* intermediate in the gas-phase ligand-exchange reaction In(CH3)3 + Al(CH3)2Cl → In(CH3)2Cl + Al(CH3)3, singlet spin state, old bonds retained alongside the new: r2SCAN-D4//ωB97X-D3(BJ) (remark: not checked against measurements) enthalpy change from the free reactants at 298 K -89.5 kJ mol⁻¹
* the reactant complex of the gas-phase abstraction Ir(MeCp)(cod) + CH3 → Ir(cyclo[CH2CH2CHCHCH2CHCHCH])(MeCp) + CH4, doublet; cod: 1,5-cyclooctadiene: ωB97M-V//ωB97X-D3(BJ) (remark: not checked against measurements) enthalpy change from the free reactants at 298 K -7.5 kJ mol⁻¹
* an intermediate of the gas-phase ligand exchange Ga(CH3)3 + Al(C2H5)3 → Ga(C2H5)(CH3)2 + Al(C2H5)2(CH3), singlet, with both the old and the new bonds: PBE0-D3(BJ)//ωB97X-D3(BJ) (remark: not checked against measurements) enthalpy change from the free reactants at 298 K -70.3 kJ mol⁻¹
* initial complex of CuCl with SiH2Cl2 on the gas-phase ligand-exchange pathway to CuH + SiHCl3, spin singlet: r2SCAN-D4//ωB97X-D3(BJ) (remark: not checked against measurements) enthalpy change from the free reactants at 298 K -107.9 kJ mol⁻¹
* the reactant complex of the gas-phase reaction Hf(CH3O)3Cp + SiF(OH)(OSiH3)2 → Hf(OSiF(OSiH3)2)(CH3O)3 + CpH, singlet; second reactant: a molecular model of a silanol beside a fluoride; surface modeled: silica: r2SCAN-D4//ωB97X-D3(BJ) (remark: not checked against measurements) enthalpy change from the free reactants at 298 K -62.9 kJ mol⁻¹
* initial complex of AlCl3 with SiH2I2 on the gas-phase ligand-exchange pathway to AlCl2I + SiH2ClI, spin singlet: PBE0-D3(BJ)//ωB97X-D3(BJ) (remark: not checked against measurements) enthalpy change from the free reactants at 298 K -50.3 kJ mol⁻¹
* an intermediate of the gas-phase ligand exchange NbCl5 + BH3 → NbHCl4 + BH2Cl, singlet, with both the old and the new bonds: PBE0-D3(BJ)//ωB97X-D3(BJ) (remark: not checked against measurements) enthalpy change from the free reactants at 298 K -84.8 kJ mol⁻¹
* product complex of the gas-phase ligand exchange Cu(iPr-amd) + Al(CH3)2Cl → CuCl + Al(iPr-amd)(CH3)2, singlet; iPr-amd: N,N'-diisopropylacetamidinate: ωB97M-V//ωB97X-D3(BJ) (remark: not checked against measurements) enthalpy change from the free reactants at 298 K -251.8 kJ mol⁻¹
* gas-phase reactant complex for MoO2Br2 + Si(OH)2(OSiH3)2 → MoO(OSi(OH)(OSiH3)2)(OH)Br2, singlet; second reactant: a molecular model of a geminal silanol; surface modeled: silica: ωB97M-V//ωB97X-D3(BJ) (remark: not checked against measurements) enthalpy change from the free reactants at 298 K -44.8 kJ mol⁻¹
* intermediate of the gas-phase ligand exchange Al(CH3)2Cl + AlCl3 → Al(CH3)Cl2 + Al(CH3)Cl2, singlet spin state, old bonds retained alongside the new: PW6B95-D3(BJ)//ωB97X-D3(BJ) (remark: not checked against measurements) enthalpy change from the free reactants at 298 K -110.8 kJ mol⁻¹
* the product complex of the gas-phase ligand exchange Ru(C2H5)Cp(CO)2 + BH3 → RuHCp(CO)2 + BH2CH2CH3, singlet: PBE0-D3(BJ)//ωB97X-D3(BJ) (remark: not checked against measurements) enthalpy change from the free reactants at 298 K -121.8 kJ mol⁻¹
* intermediate in the gas-phase ligand-exchange reaction RhCl(CO)2 + BH3 → RhH(CO)2 + BH2Cl, singlet spin state, old bonds retained alongside the new: r2SCAN-D4//ωB97X-D3(BJ) (remark: not checked against measurements) enthalpy change from the free reactants at 298 K -178.8 kJ mol⁻¹
* the product complex of the gas-phase ligand exchange SiH(N(CH3)2)3 + Al(CH3)3 → Si(CH3)(N(CH3)2)3 + AlH(CH3)2, singlet: PBE0-D3(BJ)//ωB97X-D3(BJ) (remark: not checked against measurements) enthalpy change from the free reactants at 298 K -93.9 kJ mol⁻¹
* reactant complex of the gas-phase ligand exchange Si(CH3)3(N(CH3)2) + BH3 → SiH(CH3)2(N(CH3)2) + BH2CH3, spin singlet: PW6B95-D3(BJ)//ωB97X-D3(BJ) (remark: not checked against measurements) enthalpy change from the free reactants at 298 K -141.4 kJ mol⁻¹
* product complex of the gas-phase silylation Ni(acac)2 + SiH4 → Ni(SiH3)(acac) + Hacac, triplet; Hacac: acetylacetone (enol), acac: acetylacetonate: r2SCAN-D4//ωB97X-D3(BJ) (remark: not checked against measurements; a ground state's spin is unsure) enthalpy change from the free reactants at 298 K 74.0 kJ mol⁻¹
* the reactant complex of the gas-phase ligand exchange RhCl(CO)2 + Zn(C2H5)2 → Rh(C2H5)(CO)2 + Zn(C2H5)Cl, singlet: r2SCAN-D4//ωB97X-D3(BJ) (remark: not checked against measurements) enthalpy change from the free reactants at 298 K -90.7 kJ mol⁻¹
* intermediate in the addition reaction MoO2Cl2 + BH3 → MoH(O)(BH2O)Cl2 in the gas phase, singlet spin state, old bonds retained alongside the new: PW6B95-D3(BJ)//ωB97X-D3(BJ) (remark: not checked against measurements) enthalpy change from the free reactants at 298 K -86.4 kJ mol⁻¹
* the product complex of the gas-phase ligand exchange BCl3 + Al(C2H5)3 → BCl2CH2CH3 + Al(C2H5)2Cl, singlet: ωB97M-V//ωB97X-D3(BJ) (remark: not checked against measurements) enthalpy change from the free reactants at 298 K -176.1 kJ mol⁻¹
* product complex of the gas-phase silylation Ru(dmpd)2 + SiH4 → Ru(SiH3)(dmpd) + Hdmpd, singlet; Hdmpd: 2,4-dimethyl-1,3-pentadiene, dmpd: 2,4-dimethylpentadienyl: PW6B95-D3(BJ)//ωB97X-D3(BJ) (remark: not checked against measurements) enthalpy change from the free reactants at 298 K -76.2 kJ mol⁻¹
* the reactant complex of the gas-phase reaction MoH2Cp2 + C6H5OH → MoH(OC6H5)Cp2 + H2, singlet; second reactant: a molecular model of a phenolic hydroxyl; surface modeled: an oxidised carbon mask, or a resist: r2SCAN-D4//ωB97X-D3(BJ) (remark: not checked against measurements) enthalpy change from the free reactants at 298 K -36.7 kJ mol⁻¹
* encounter complex of Ni(CO)3 and H2O en route to the oxidative-addition product NiH(OH)(CO)3 in the gas phase, spin singlet: PW6B95-D3(BJ)//ωB97X-D3(BJ) (remark: not checked against measurements) enthalpy change from the free reactants at 298 K -12.9 kJ mol⁻¹
* intermediate of the gas-phase ligand exchange Cu(iPr-amd) + Al(CH3)2Cl → CuCl + Al(iPr-amd)(CH3)2, singlet, with both the old and the new bonds; iPr-amd: N,N'-diisopropylacetamidinate: PBE0-D3(BJ)//ωB97X-D3(BJ) (remark: not checked against measurements) enthalpy change from the free reactants at 298 K -245.8 kJ mol⁻¹
* exit-channel complex of the gas-phase RuOF4 + AlH3 → RuH(O)F3 + AlH2F ligand exchange, spin singlet: PBE0-D3(BJ)//ωB97X-D3(BJ) (remark: not checked against measurements) enthalpy change from the free reactants at 298 K -323.2 kJ mol⁻¹
* prereaction complex for the insertion SiCl(CH3)3(g) + SiH2(g) → CH3SiH2SiCl(CH3)CH3(g), spin singlet: PW6B95-D3(BJ)//ωB97X-D3(BJ) (remark: not checked against measurements) enthalpy change from the free reactants at 298 K -51.0 kJ mol⁻¹
* the reactant complex of the gas-phase protolysis Ir(Me-amd)(CO)2 + N2H4 → Ir(NH2NH)(CO)2 + HMe-amd, singlet; HMe-amd: N,N'-dimethylacetamidine, Me-amd: N,N'-dimethylacetamidinate: ωB97M-V//ωB97X-D3(BJ) (remark: not checked against measurements) enthalpy change from the free reactants at 298 K -25.5 kJ mol⁻¹
* encounter complex of RhCl(PF3)2 and Si2H6 en route to the oxidative-addition product Rh(SiH3)2Cl(PF3)2 in the gas phase, spin singlet: PBE0-D3(BJ)//ωB97X-D3(BJ) (remark: not checked against measurements) enthalpy change from the free reactants at 298 K -100.2 kJ mol⁻¹
* the reactant complex of the gas-phase oxidative addition RhCl(CO)2 + N2H4 → Rh(NH2)2Cl(CO)2, singlet: PBE0-D3(BJ)//ωB97X-D3(BJ) (remark: not checked against measurements) enthalpy change from the free reactants at 298 K -157.4 kJ mol⁻¹
* product complex of the gas-phase reaction WCl5 + Si(OCH3)(OSiH3)3 → W(OSi(OSiH3)3)Cl4 + CH3Cl, doublet; second reactant: a molecular model of a methoxy group; surface modeled: silica: PW6B95-D3(BJ)//ωB97X-D3(BJ) (remark: not checked against measurements; strong spin-orbit coupling is left out) enthalpy change from the free reactants at 298 K -115.1 kJ mol⁻¹
* product complex for the gas-phase abstraction reaction NbCl5 + CH3 → NbCl4 + CH3Cl, doublet spin state: r2SCAN-D4//ωB97X-D3(BJ) (remark: not checked against measurements) enthalpy change from the free reactants at 298 K -57.7 kJ mol⁻¹
* an intermediate of the gas-phase ligand exchange GaF3 + Al(CH3)2Cl → GaClF2 + Al(CH3)2F, singlet, with both the old and the new bonds: PW6B95-D3(BJ)//ωB97X-D3(BJ) (remark: not checked against measurements) enthalpy change from the free reactants at 298 K -187.7 kJ mol⁻¹
* an intermediate of the gas-phase silylation Rh(acac)(cod) + SiH4 → Rh(SiH3)(cod) + Hacac, singlet, whose only reacting bonds are the old Rh-O and the new Rh-Si; Hacac: acetylacetone (enol), acac: acetylacetonate, cod: 1,5-cyclooctadiene: r2SCAN-D4//ωB97X-D3(BJ) (remark: not checked against measurements) enthalpy change from the free reactants at 298 K 9.3 kJ mol⁻¹
* the product complex of the gas-phase protolysis Ru(C2H5)Cp(CO)2 + HCl → Ru(C2H5)Cl(CO)2 + CpH, singlet: PBE0-D3(BJ)//ωB97X-D3(BJ) (remark: not checked against measurements) enthalpy change from the free reactants at 298 K 16.2 kJ mol⁻¹